Calculated properties

formula, symmetry, system, method, remark, result
monoclinic Ca5Ag (100) surface, C2/m, thickness t = 12.1 Å, PBEsol+D3, -, computed band gap 0.00 eV
monoclinic CsVS2 (001) surface, C2/c, thickness t = 10.3 Å, r2SCAN+SOC, -, electron affinity 3.51 eV
hexagonal La2Cu3Si, P63/mmc, -, PET-MAD-S 1.6 (machine-learned potential), -, formation energy -0.35 eV per atom
monoclinic Ba2CaSnTe4, P2/m, "neutral missing Ca atom, 32-atom supercell, referenced to the pure elements", PBEsol, -, formation energy 5.41 eV
Ta13Mo3, Amm2, "neutral Mo vacancy (next to 1 Mo and 7 Ta), 32-atom cell", HSE12s, -, density of states within about 0.4 eV of the Fermi level 0.964 states/eV per atom
hexagonal Fe2Co (11-20) surface, P-6m2, thickness t = 6.1 Å, HSE06, -, computed band gap 0.00 eV
Nb2WCN2, P-6m2, -, LDA, -, density of states within about 0.4 eV of the Fermi level 0.260 states/eV per atom
monoclinic SbSe2, C2/m, "2D sheet, 2L", HSE12s, doubtful, electron affinity 3.86 eV